When PbGeSi3 (No. 160) is calculated with r²SCAN+rVV10, the density of electronic states g(E) within roughly 0.2 eV on either side of the Fermi level is 0.120 states/eV per atom.

We ran PBEsol+SOC on Pt3Cu2 (No. 166) (at 8 GPa) and found that its density of electronic states g(E) within roughly 0.2 eV on either side of the Fermi level is 0.764 states/eV per atom.

When GaAl3N3As (No. 8) (at 2 GPa) is calculated with rVV10, the density of electronic states g(E) within roughly 0.2 eV on either side of the Fermi level is 0.083 states/eV per atom.

We ran DFT (LDA) on WMoRu2 (Pmmm) (on the lattice of WMoPt2) and found that its density of electronic states g(E) within roughly 0.2 eV on either side of the Fermi level is 1.192 states/eV per atom and its average Fermi velocity is 4.447 10⁵ m/s.